Computed values

(100) GaAlWO6 surface (space group P-42_1m), 6.9 Å slab / SevenNet-0 (machine-learned potential) / surface energy: 1.0 J/m2
SnZrTeSSe2, 2D form / PBEsol / density of states within about 0.4 eV of the Fermi level: 0.189 states/eV per atom / mean in-plane Young's modulus of the sheet: 44.71 N/m